Within r2SCAN, SnSiC2 [P-4m2] (-1.6% uniaxial strain along [100]) is found to have a theoretical smallest direct gap of 2.240 eV.
MgCdPb2O4 [I4mm] (+1.6% biaxial strain in the (001) plane, other dimensions held) was studied in rVV10, where its theoretical smallest direct gap equals 0.152 eV.